DFT results

elementary step CHCO* + * → CH* + CO* on Rh(111); RPBE//rev-vdW-DF2; activation barrier relative to the adsorbed reactant 0.31 eV
a-TiO2 with a surface OH coverage of 4.1 per nm², reaction O-H* + HfCl4 → O-HfCl3* + HCl at a full inhibitor layer of 3-hexyne (bound by hexyne + H* → C6H11*; 2.7 per nm²), simulation cell cross-section 1.46 nm²; rev-vdW-DF2//r2SCAN+rVV10 (remark: not checked against measurements; a higher saddle may lie on the way; an unconfirmed saddle; one patch of a glass that a learned potential made); apparent barrier (transition state vs. separated reactants) -0.77 eV; barrier height measured from the adsorbed state 0.81 eV; ΔE‡ shift of the TS level by the inhibitor (inhibited − uninhibited, best site on each) 0.41 eV
PF3* → PF2* + F* on Ir(111); harmonic transition-state theory on optB88-vdW//rev-vdW-DF2 (remark: the same calculation in rev-vdW-DF2 missed its lab check on barriers); log10 of the forward rate constant in s⁻¹ at 200 °C -1.9; log10 of the forward rate constant in s⁻¹ at 300 °C 0.7; log10 of the forward rate constant in s⁻¹ at 400 °C 2.4; log10 kb (s⁻¹ per site, unit coverages) at 300 °C 5.9; log10 of the reactive uptake coefficient per gas-surface collision at T = 300 °C -0.2
a-HfO2 with a surface OH coverage of 6.7 per nm², tetrakis(dimethylamido)hafnium adsorbed on a full inhibitor layer of butylphosphonic acid (bound by BuPO3H2 + OH* → PC4H10O3* + H2O; 3.3 per nm²), less one molecule per cell,, 1.19 nm² periodic slab, gas held at 10 Pa; transition-state theory on ωB97M-V//r2SCAN+rVV10 (remark: not checked against measurements; one patch of a glass that a learned potential made; with estimated vibrations); log10(equilibrium coverage) of the molecularly adsorbed species at 250 °C, as a fraction of sites and with reactions neglected -4.7
RuCl3 adsorbed on Al-terminated RuAl(100); rev-vdW-DF2 (remark: this method missed its lab check; a bond is so stretched that an adsorbate may be little more than its pieces; some starts fell apart, so it may be short-lived); adsorption energy ΔE_ads (exothermic negative) -5.93 eV; reaction energy of formation from solid ruthenium, gaseous HCl and gaseous H2 -3.20 eV
polar orthorhombic (Pca21) HfO2 with La on 6.25% of the cation sites and W on 3.12% of the cation sites, stress-free, one quasi-random Hf29La2WO64 cell, uniform polarization reversal with oxygen crossing the cation planes, through Pbcm; GGA-PBEsol (remark: not checked against measurements); ferroelectric switching barrier 153.5 meV per formula unit; E_reversed − E_initial (dopants fixed in place) 2.5 meV per formula unit; ferroelectric polarization Ps along c, half of the total reversal 2P_s 68.3 μC cm⁻²
Pca2_1 Hf0.5Zr0.5O2(001) ferroelectric capacitor with Si-terminated CoSi2(001) electrodes under short-circuit boundary conditions, 8 cation planes thick, ordered alloy, fluorite-type CoSi2 strained to fit the film, abrupt single-domain model, polarization counted from cubic fluorite, with 1 O removed for each outermost cation at its top interface, polarized away from the top interface; PBEsol with a finer k-mesh on r2SCAN+rVV10 geometries (remark: not checked against measurements; the electrode is strained by up to 5.1%; includes any change in the interface's reconstruction); uncorrected oxygen removal energy at the stoichiometric interface with respect to O2 at 0 K 3.72 eV per O removed
Si(100)-(2×1), with one H on each dimer atom, etch step (*O)(*Si)(*SiH)SiH + F2(g) → (*O)(*SiH)SiHF + *SiF (F2 breaking the Si-Si back bond; O inserted in one of its back bonds), 1.18 nm² cell; r2SCAN+rVV10 (remark: not checked against measurements); energy change on forming the product from the separated reactants -7.71 eV
reduced-density amorphous InGaZnO4 (ρ = 5.24 g cm⁻³), Ga atom (bonded to 4 O; 3.39 Å from the defect) at an O vacancy (charge +2; the missing O was bonded to 2 In and 2 Zn; nearest metals In at 2.0 Å, Zn at 2.2 Å, Zn at 2.3 Å, Ga at 3.4 Å and Ga at 3.8 Å); r²SCAN (remark: not checked against measurements; a learned potential made the glass; includes a lasting rearrangement of the glass; without the cell's charged background, about 0.2 eV higher per unit of positive charge; with the core hole its sign may differ); ΔEB(Ga 1s, initial state) with respect to the pristine-film Ga average 0.37 eV; ΔEB(Ga 1s, initial state) with respect to the same site in the defect-free cell 0.20 eV
gaseous CuF(OH), name: fluoro(hydroxo)copper; PBE0-D3(BJ)//ωB97X-D3(BJ) (remark: not checked against measurements; the double hybrid and the other functionals disagree); vertical electron affinity EA_v 2.67 eV; adiabatic electron affinity Eea 2.77 eV; VDE (anion) 3.02 eV
a-SiO2 with a surface OH coverage of 4.1 per nm², reaction [C11H19O2]* + Mo(CO)6 → [C11H19O2]Mo(CO)5* + CO at a full inhibitor layer of 2,2,6,6-tetramethyl-3,5-heptanedione (enol) (bound by Hthd + OH* → C11H19O2* + H2O; 1.4 per nm²), simulation cell cross-section 1.45 nm²; ωB97M-V//r2SCAN+rVV10 (remark: not checked against measurements; one patch of a glass that a learned potential made; the reference layer relaxed to a lower form; the slab has a lower form); reaction energy to the adsorbed products, relative to the separated reactants 0.76 eV; energy of the separated products relative to the separated reactants 0.93 eV
the reaction Ni(tmeda)Cl2* → Ni(CH3N(CH2)CH2CH2N(CH3)CH3)Cl2* + H* on Al/Ni-terminated NiAl(110) precovered with 6.1 Cl per nm², 1.64 nm² cell, tmeda: tetramethylethylenediamine; harmonic transition-state theory on r2SCAN+rVV10//rev-vdW-DF2 (remark: the same calculation in rev-vdW-DF2 missed its lab check on clean surfaces' barriers; the search may have missed a lower arrangement of the layer; the barrier may be too low, as DFT didn't follow the whole path; any barrier to entering the layer is left out; may be too fast, as any rise to the separated fragments isn't counted; may be bound too weakly, as this method favours another spin); decadic logarithm of the reactive sticking coefficient at 300 °C in the absence of blocking by the layer -1.1
WOF2 on Si-terminated tetragonal WSi2(112); detailed balance with unit sticking on r2SCAN+rVV10//rev-vdW-DF2 (remark: the same calculation in rev-vdW-DF2 missed its lab check on binding energies; some starts fell apart, so it may be short-lived); log10(kd/s⁻¹) for desorption at 200 °C -22.5; log10(kd/s⁻¹) for desorption at 300 °C -15.4; log10(kd/s⁻¹) for desorption at 400 °C -10.5
LaIr4B4 (P42/n); r²SCAN; a 7.719 Å; c-axis lattice parameter 3.959 Å [measured: a = 7.672, c = 3.974 Å (NdCo4B4 type, X-ray diffraction)]
SiH2I2 adsorbed on a free sheet of graphene, coverage 0.77 per nm², intact; r2SCAN+rVV10; minimum nonbonded I(ads)···C(surf) distance 3.78 Å; largest I-Si bond length change, adsorbed minus free molecule 0.003 Å; largest Si-H bond length change, adsorbed minus free molecule 0.001 Å
TiTaN2 (I41/amd), Co migration by the interstitial mechanism, an ordered alloy; r²SCAN; Bader charge of Co in the lowest-energy configuration 0.14 e; magnetic moment of Co in the lowest-energy state 0.0 Bohr magnetons; defect-induced volume change upon relaxation, lowest-energy state 16.0 Å^3; shortest Co-N distance in the lowest-energy state 1.86 Å; shortest Co-Ti distance in the lowest-energy state 2.09 Å